Calculated properties

CoGaGe [F-43m], (110) facet, 7.9 Å film by LDA → work function φ 4.68 eV
CaRuRhC2 [I-4m2], (100) facet, 7.4 Å film by HSE06 (remark: doubtful) → work function φ 4.61 eV
Sc6PtTe2 [P-62m], (10-10) facet, 13.4 Å film by HSE06 → work function φ 3.32 eV
LaPt2Zn4 [P4_2/mnm], (100) facet, 11.3 Å film by TM → work function φ 4.12 eV
SrPt4Ga2 [P4_2/mnm], (001) facet, 6.0 Å film by PBEsol → work function φ 4.26 eV
TiTaIr2 [P4/mmm], (110) facet, 6.1 Å film by HSE06 → work function φ 4.55 eV
LaNi2Zn5 [Immm], (010) facet, 3.6 Å film by r²SCAN → work function φ 3.66 eV
CaPt2In [P6_3/mmc], (10-10) facet, 11.8 Å film by r2SCAN+SOC → work function φ 3.71 eV
RhPd5 [P4/mmm], (101) facet, 10.6 Å film by HSE06 → work function φ 4.84 eV
Pd7In [I4/mmm], (100) facet, 5.9 Å film by SG4 → work function φ 4.82 eV
Pd7SnP2 [Fmmm], (110) facet, 4.0 Å film by HISS → work function φ 4.69 eV
ScNb2Si2 [P4/mbm], (100) facet, 10.3 Å film by BEEF-vdW → work function φ 4.09 eV
V2MoTe6 [C2/m], sheet, 1 layer by rVV10 → work function φ 4.85 eV
CaNiIn4 [Cmcm], (110) facet, 8.5 Å film by PBEsol → work function φ 3.70 eV
Zr2TiPdTe8 [Pm], sheet, 2 layers by r2SCAN+rVV10 → work function φ 4.86 eV
Ta [Im-3m], (001) surface, 4.9 Å film by r2SCAN+SOC → work function φ 3.73 eV; vs observed: work function 4.15 eV (single crystal, (001) face)
Ba2Rh [P-3m1], (11-20) surface, 8.8 Å film by HSE06 → work function φ 2.32 eV
Nb2CSe2 [R-3m], atomically thin sheet, 3 layers by LDA (remark: doubtful: the differences between the cells may be largely numerical noise or rounding) → work function φ 5.29 eV
CaMgAuIn [C2/m], (110) surface, 12.4 Å film by r²SCAN → work function φ 3.89 eV
HfTiVSe6 [Cm], atomically thin sheet, 1 layer by r²SCAN → work function φ 5.82 eV
Mg4Pd2Ag3 [P-3m1], (10-10) facet, 15.6 Å film by MS1 → work function φ 4.02 eV
NiSi [Pmmn], (110) facet, 8.8 Å film by PBEsol → work function φ 4.84 eV; vs observed: NiSi (Pnma): work function 4.82 eV
Y3ScAg2 [P4/mmm], (110) surface, 7.5 Å film by HSE03 → work function φ 3.09 eV
Ca3YZr2N6, (010) slab, about 10 Å thick ({11-20} on the underlying hexagonal axes), with Cd for the outermost Ca by r²SCAN → work function φ 5.06 eV